According to r2SCAN with HSE06 band edges, an O vacancy in tetragonal SrTiO$_3$ [I4/mcm, No. 140] (Wyckoff 4a (0, 0, 0.25), at the chemical potential limit that most favors the defect) (remark: further charges may be stable; By its imaginary polar vibration the perfect crystal would distort at 0 K, and these numbers are for the undistorted form) has a formation energy in the +2 charge state with the Fermi level at the valence band maximum of -6.44 eV, a formation energy in the +1 charge state with the Fermi level at the valence band maximum of -3.05 eV and a formation energy in the 0 charge state with the Fermi level at the valence band maximum of 0.33 eV.

According to r2SCAN+rVV10 with HSE06 band edges, an Al-for-Ge substitution in TlLaGeSe$_4$ [Pbca, No. 61] (in the growth environment that most promotes this defect) has a formation energy in the +1 charge state with the Fermi level at the valence band maximum of 0.92 eV, a formation energy in the 0 charge state with the Fermi level at the valence band maximum of 0.94 eV and a formation energy in the -1 charge state with the Fermi level at the valence band maximum of 1.15 eV.

According to r2SCAN with HSE06 band edges, an O vacancy in ilmenite-type MgTiO$_3$ (in the growth environment that most promotes this defect) (remark: further charges may be stable) has a formation energy in the +2 charge state with the Fermi level at the valence band maximum of -5.99 eV, a formation energy in the +1 charge state with the Fermi level at the valence band maximum of -2.38 eV and a formation energy in the 0 charge state with the Fermi level at the valence band maximum of 1.72 eV.

According to r2SCAN+rVV10 with HSE06 band edges, Cd on Hg's site in HgCd3Se4 [Pmn21] (in the growth that favours it most) has a formation energy in the 0 charge state with the Fermi level at the valence band maximum of -0.09 eV.

At the r2SCAN with HSE06 band edges level, an O vacancy in Ba$_4$Sn$_3$O$_{10}$ [I4/mmm, No. 139] (4e position (0, 0, 0.07), grown under conditions most conducive to this defect) shows a formation energy in the +2 charge state with the Fermi level at the valence band maximum of -3.84 eV.

According to r2SCAN+rVV10 with HSE06 band edges, interstitial Li in BiO(NO3) [Pcca] (in equilibrium with the phases into which the crystal would decompose) (remark: further charges may be stable) has a formation energy in the +1 charge state with the Fermi level at the valence band maximum of -1.27 eV and a formation energy in the 0 charge state with the Fermi level at the valence band maximum of 2.01 eV.

At the r2SCAN with HSE06 band edges level, a Li-for-Zn substitution in BaZn$_3$Sn$_4$O$_{12}$ [Im-3, No. 204] (in the growth environment that most promotes this defect) shows a formation energy in the +1 charge state with the Fermi level at the valence band maximum of 1.26 eV and a formation energy in the -1 charge state with the Fermi level at the valence band maximum of 2.66 eV.

According to r2SCAN with HSE06 band edges, a Li vacancy in Li$_6$NBr$_3$ [Ibca, No. 73] (16f site at (0.11, 0.11, 0.46), most favorable growth conditions for the defect) has a formation energy in the 0 charge state with the Fermi level at the valence band maximum of 1.78 eV and a formation energy in the -1 charge state with the Fermi level at the valence band maximum of 3.49 eV.

According to r2SCAN+rVV10 with HSE06 band edges, F on Se's site in In4Se3 [Pnnm] (site 4g at 0.34 0.42 0, in the growth that favours it most) has a formation energy in the +1 charge state with the Fermi level at the valence band maximum of 0.22 eV, a formation energy in the 0 charge state with the Fermi level at the valence band maximum of 0.81 eV and a formation energy in the -1 charge state with the Fermi level at the valence band maximum of 1.67 eV.

According to r2SCAN+rVV10 with HSE06 band edges, a Ca-for-Rb substitution in rock-salt RbH (at the chemical potentials of the host's decomposition phases) has a formation energy in the +1 charge state with the Fermi level at the valence band maximum of -2.21 eV and a formation energy in the 0 charge state with the Fermi level at the valence band maximum of 1.56 eV.

According to r2SCAN with HSE06 band edges, Y on Sr's site in SrAu2O4 [I41/a] (in equilibrium with the phases into which the crystal would decompose) (remark: further charges may be stable) has a formation energy in the +1 charge state with the Fermi level at the valence band maximum of -0.72 eV.

At the r2SCAN+rVV10 with HSE06 band edges level, an O interstitial in anti-Ruddlesden-Popper Ca$_4$Sb$_2$O [I4/mmm, No. 139] (in the growth environment that most promotes this defect) (remark: further charges may be stable) shows a formation energy in the 0 charge state with the Fermi level at the valence band maximum of 1.84 eV and a formation energy in the -2 charge state with the Fermi level at the valence band maximum of 3.43 eV.

According to r2SCAN with HSE06 band edges, a Ni-for-Sn substitution in stannite Cu$_2$CdSnS$_4$ (in the growth environment that most promotes this defect) has a formation energy in the +2 charge state with the Fermi level at the valence band maximum of 0.57 eV, a formation energy in the 0 charge state with the Fermi level at the valence band maximum of 1.26 eV, a formation energy in the -1 charge state with the Fermi level at the valence band maximum of 1.65 eV and a formation energy in the -2 charge state with the Fermi level at the valence band maximum of 2.96 eV.

At the r2SCAN+rVV10 with HSE06 band edges level, a P-for-Se substitution in LaSe$_2$ [P2$_1$/c, No. 14] (4e position (0.5, 0.68, 0.38), grown under conditions most conducive to this defect) shows a formation energy in the +1 charge state with the Fermi level at the valence band maximum of 1.37 eV, a formation energy in the 0 charge state with the Fermi level at the valence band maximum of 0.59 eV and a formation energy in the -1 charge state with the Fermi level at the valence band maximum of 0.59 eV.

At the r2SCAN with HSE06 band edges level, a Ti-for-Si substitution in β-Si$_3$N$_4$ [P6$_3$/m, No. 176] (in the growth environment that most promotes this defect) shows a formation energy in the 0 charge state with the Fermi level at the valence band maximum of 1.47 eV, a formation energy in the -1 charge state with the Fermi level at the valence band maximum of 5.37 eV, a formation energy in the -2 charge state with the Fermi level at the valence band maximum of 10.80 eV, a formation energy in the -3 charge state with the Fermi level at the valence band maximum of 16.82 eV and a formation energy in the -4 charge state with the Fermi level at the valence band maximum of 22.72 eV.

At the r2SCAN+rVV10 with HSE06 band edges level, a Pd vacancy in orthorhombic PdS$_2$ [Pbca, No. 61] (in the growth environment that most promotes this defect) (remark: further charges may be stable) shows a formation energy in the -2 charge state with the Fermi level at the valence band maximum of 1.73 eV.